First-principles data

DFT-r2SCAN predicts that Bi4Y3InO12 (space group P1) has a median energy of the optical transitions of 6.872 eV and an energy of mixing from BiInO3 and BiYO3 in the Pna21 structure of 3.504 meV/atom. DFT-PBEsol gives the (010) surface of La6NO5 (space group C2/m) (10.9 Å film) a surface energy of 1.3 J/m². DFT (LDA) predicts that a neutral N vacancy (next to 1 B) in Al3BN2P2 (space group P3m1) (supercell of 32 atoms) has a density of states within about 0.4 eV of the Fermi level of 0.148 states/eV per atom. DFT (LDA) predicts that Y8Zn2In (space group C2/m) has a density of states within about 0.4 eV of the Fermi level of 0.979 states/eV per atom. B3PW91 gives In incorporated on the Ge sublattice in Mg3ZnGe2O8 (space group R-3m) (on 1 of 4 sublattice sites) a theoretical widest gap near the Fermi level of 3.012 eV, a theoretical gap between filled and empty levels of 0.000 eV, a net spin moment of the cell of 1 μB and a largest spin moment on one atom of 0.222 μB. PBEsol+DMFT gives a neutral C interstitial in Ti4CrCN4 (space group R3m) (40-atom cell) a largest lasting moment of a d shell in the paramagnet of 2.387 μB and a largest instantaneous moment of a d shell of 2.745 μB. HISS predicts that the (10-10) surface of Sr2MgS3 (space group P-3m1) (3.5 Å film) has an electron affinity of 2.5 eV. DFT-r2SCAN predicts that B substituting for C in LiCoC4O4 (space group P-43m) (25% B) has a net spin moment of the cell of 1 μB and a largest spin moment on one atom of 0.514 μB. DFT-r2SCAN predicts that a neutral Rb vacancy in RbAgF2 (space group R-3m) (supercell of 28 atoms) has a theoretical widest gap near the Fermi level of 2.715 eV and a theoretical gap between filled and empty levels of 0.000 eV. DFT-PBEsol gives Cd substituting for Cu (site 2 of 5) in Co3Ag4Cu5 (space group P3m1) (20% Cd) a lattice constant a of 2.697 Å, a lattice constant c of 26.14 Å, a mean distance from the doped site to its 12 nearest neighbours of 2.809 Å and a change in volume per atom of 5.049 %. DFT-PBEsol gives a neutral Sr vacancy in Sr2AlSbO6 (space group Fm-3m) (40-atom cell, from the pure elements) a formation energy of 8.7 eV. r2SCAN+D3(BJ)-ATM predicts that the (101) surface of Mg3Au2In (space group P4/mmm) (slab thickness = 9.4 Å) (remark: doubtful) has a density of states within about 0.2 eV of the Fermi level of 0.314 states/eV per atom. DFT-HSE06 gives the (100) surface of Ru2NiCuAl4 (space group I4mm) (8.0 Å film) (remark: doubtful: it includes the strain energy of another functional's geometry) a surface energy of 2.1 J/m². DFT-r2SCAN gives As substituting for Ni in CuAl2-type Ta2Ni (space group I4/mcm) (1 in 8) a density of states within about 0.4 eV of the Fermi level of 0.783 states/eV per atom. MACE-MPA-0 (machine-learned potential) gives Rb2Pd3S4 (space group Fddd) a formation energy of -0.7 eV per atom. vdW-DF-C09 predicts that Nb incorporated on the Bi sublattice in GeBi2Te4 (space group R-3m) (on 1 of 8 sublattice sites) (remark: doubtful: it includes the strain energy of another functional's geometry) has a substitution energy of 0.9 eV. DFT (LDA) gives the (100) surface of Cu8P (space group I4/mmm) (slab thickness = 7.6 Å) a work function of 4.8 eV. DFT (LDA) predicts that Hf4NiAl (space group P4/mcc) (remark: doubtful: it includes the strain energy of another functional's geometry) has a formation energy of -0.3 eV per atom. DFT-PBEsol gives the (100) surface of MnCu4S5 (space group I-4) (slab thickness = 12.1 Å) a net magnetic moment of 0.1 μB per atom. DFT-HSE06 predicts that the (110) surface of FePt4Zn (space group P4/mmm) (slab thickness = 3.9 Å) has a theoretical band gap of 0.0 eV. DFT-HSE06 gives ordered Cd0.5Zn0.5Te (space group Cm) a lattice constant a of 16.71 Å, a lattice constant b of 4.471 Å, a lattice constant c of 15.55 Å and a β of the conventional cell of 118.0 °. r2SCAN+D3(BJ) gives the (100) surface of ordered Hf0.5Zr0.5N (space group Pmmn) (slab thickness = 14.1 Å) a density of states within about 0.2 eV of the Fermi level of 0.379 states/eV per atom. PET-OMat-S (machine-learned potential) predicts that La2NiAu2 (space group C2/m) has a lowest optical phonon at the zone centre (negative if imaginary) of 35.33 cm⁻¹. r2SCAN+rVV10 predicts that In substituting for Cr in NbCrN (space group P4/nmm) (1 in 8) has a substitution energy of 2.4 eV.